When SrThCu2Ge2N2 (space group P4mm) is calculated with GGA-PBEsol, the ΔEf is -0.71 eV atom⁻¹.
We ran r2SCANh on Ag4O2N2S (space group Pc) (non-spin-polarized) and found that its ΔEf is -0.04 eV atom⁻¹.
We ran r²SCAN on Ta3NbN4 (space group P-6m2) and found that its ΔEf is -1.34 eV atom⁻¹.
When HfNb2C2 (space group P-3m1) is calculated with r²SCAN, the ΔEf is -0.70 eV atom⁻¹.
When KBa8Cu8P8 (space group P-3m1) is calculated with r2SCAN+rVV10, the ΔEf is -0.83 eV atom⁻¹.
We ran r²SCAN on LiAg2GaF6 (space group P21/c) and found that its ΔEf is -2.31 eV atom⁻¹.
When Th3Pd3Sb4 (space group I-43d) is calculated with r²SCAN, the ΔEf is -1.15 eV atom⁻¹.
When KTa3O8 (space group Cmcm) is calculated with r²SCAN, the ΔEf is -3.00 eV atom⁻¹.
We ran r²SCAN on RhPt2Cu (space group Cmmm) and found that its ΔEf is -0.12 eV atom⁻¹.
We ran r2SCANh on Mg24Cd6AuGaS32 (space group P-43m) and found that its ΔEf is -1.43 eV atom⁻¹.
We ran r2SCAN+rVV10 on W3Mo22S47 (space group P31m) and found that its ΔEf is -0.90 eV atom⁻¹.
When Na3Li2NbO4(O2) (space group C2/c) is calculated with r²SCAN, the ΔEf is -2.04 eV atom⁻¹.
We ran GGA-PBEsol on HfZn (space group Cmcm) and found that its ΔEf is -0.19 eV atom⁻¹.
When Ir13O26(O2) (space group P2/m) is calculated with r²SCAN, the ΔEf is -0.87 eV atom⁻¹.
When Ba4Zr3TiO12 (space group P4/mmm) is calculated with HSE, the ΔEf is -3.36 eV atom⁻¹.
When Be3WN4 (space group P-43m) is calculated with r2SCAN+rVV10, the ΔEf is -1.00 eV atom⁻¹.